According to DFT-LDA, magnesium monoxide (MgO) (Fm-3m, No. 225) (+2% strain applied along the [111] axis) has an average ε∞ of 3.231, a mean long-wavelength refractive index of 1.798 and an extraordinary minus ordinary refractive index of 0.011. When unstrained MgO (cubic, Fm-3m) is measured, the electronic permittivity is 2.964. When unstrained MgO (periclase, Fm-3m) is measured, the refractive index is 1.74 (visible light). According to GLLB-SC, BaTiO3 (Amm2) (+0.5% biaxial strain in the (001) plane) has a calculated lowest direct band-gap energy E_dir of 4.828 eV. Experiment gives unstrained BaTiO3 (tetragonal, P4mm) a smallest direct gap of 3.05 eV (single crystal, 298 K, from k^2 extrapolation, optical absorption edge).